crystal & functional & remark & result \\
\hline
trigonal SrGeTeO6 (0001) covered by cubic VH2 (111) & r²SCAN+rVV10 with HSE06 band edges & this method failed a lab check: a barrier's change between two metals on one substrate & n-type SBH 3.85 eV; p-type SBH 1.40 eV \\
Al3Sc (111)/MgF2 (110) (rutile type) stack & r²SCAN+rVV10 with HSE06 band edges & - & n-type SBH 2.26 eV \\